single gas-phase pair of neutral In and Pt atoms, lowest state found, referenced to the free atoms | scalar-relativistic r2SCAN (remark: not checked against measurements; lacks spin-orbit coupling, which matters here) | pair potential V(r) at r = 1.8 Å: 5.050 eV | pair potential V(r) at r = 2 Å: -0.711 eV | pair potential V(r) at r = 2.2 Å: -2.813 eV
tetragonal perovskite BaTiO₃, Si(Ti) defect | r2SCAN meta-GGA (remark: the perfect host is probably unstable at 0 K) | unpaired electron count at charge +2: 0.0 | unpaired electron count at charge +1: 1 | unpaired electron count at charge 0: 0.0